{"compound": "gas-phase reaction Mo(CO)5(py) → Mo(CO)4(py) + CO", "system": "py: pyridine", "method": "ωB97M(2)//PBE0-D3(BJ)", "remark": "this method missed its lab check", "BDE_298 [kJ/mol]": 153.9}
{"compound": "the gas-phase reaction SbCl2(OEt) → SbCl2 + OEt", "method": "r2SCAN-D4//PBE0-D3(BJ)", "remark": "not checked against measurements", "BDE_298 [kJ/mol]": 286.2}
{"compound": "gas-phase reaction PCl2(NHMe) → PCl2 + NHMe", "method": "r2SCAN-D4//PBE0-D3(BJ)", "remark": "not checked against measurements", "BDE_298 [kJ/mol]": 297.1}
{"compound": "gas-phase reaction AlHMe2 → AlMe2 + H", "method": "ωB97M(2)//PBE0-D3(BJ)", "remark": "not checked against measurements", "BDE_298 [kJ/mol]": 358.3}
{"compound": "gas-phase reaction GaHF2 → GaF2 + H", "method": "r2SCAN-D4//PBE0-D3(BJ)", "remark": "not checked against measurements", "BDE_298 [kJ/mol]": 324.5}
{"compound": "gas-phase reaction SiMe2Cl2 → SiMe2Cl + Cl", "method": "ωB97M-V//PBE0-D3(BJ)", "BDE_298 [kJ/mol]": 489.6, "ΔG_rxn at 298 K and 1 bar [kJ/mol]": 446, "ΔG_rxn at 500 K and 1 bar [kJ/mol]": 416, "ΔG_rxn at 700 K and 1 bar [kJ/mol]": 387}
{"compound": "gas-phase reaction TeHI → TeH + I", "method": "ωB97M-V//PBE0-D3(BJ)", "remark": "spin-orbit coupling is treated only roughly", "BDE_298 [kJ/mol]": 142.4, "ΔG_rxn at 298 K and 1 bar [kJ/mol]": 112, "ΔG_rxn at 500 K and 1 bar [kJ/mol]": 91, "ΔG_rxn at 700 K and 1 bar [kJ/mol]": 71}
{"compound": "the gas-phase reaction Cu(nacnac)(PH3) → Cu(nacnac) + PH3", "system": "nacnac: N,N'-dimethyl-2,4-pentanediiminato", "method": "CCSD(T)//PBE0-D3(BJ)", "BDE_298 [kJ/mol]": 99.8}
{"compound": "gas-phase reaction MnCp(CO)2(PMe3) → MnCp(CO)2 + PMe3", "method": "ωB97M-V//PBE0-D3(BJ)", "remark": "this method missed its lab check; unsure, as CCSD(T) disagrees; a ground state's spin is unsure", "BDE_298 [kJ/mol]": 189.1, "ΔG_rxn at 298 K and 1 bar [kJ/mol]": 127, "ΔG_rxn at 500 K and 1 bar [kJ/mol]": 84, "ΔG_rxn at 700 K and 1 bar [kJ/mol]": 41}
{"compound": "gas-phase reaction SnMe3(CF3) → SnMe2(CF3) + Me", "method": "r2SCAN-D4//PBE0-D3(BJ)", "BDE_298 [kJ/mol]": 266.3}
{"compound": "gas-phase reaction TeH(NiPr2) → TeH + NiPr2", "method": "r2SCAN-D4//PBE0-D3(BJ)", "remark": "not checked against measurements; spin-orbit coupling is treated only roughly", "BDE_298 [kJ/mol]": 136.2}
{"compound": "gas-phase reaction WF5(OSiMe3) → WF5 + OSiMe3", "method": "ωB97M-V//PBE0-D3(BJ)", "remark": "not checked against measurements; unsure, as CCSD(T) disagrees", "BDE_298 [kJ/mol]": 436.8, "ΔG_rxn at 298 K and 1 bar [kJ/mol]": 380, "ΔG_rxn at 500 K and 1 bar [kJ/mol]": 339, "ΔG_rxn at 700 K and 1 bar [kJ/mol]": 300}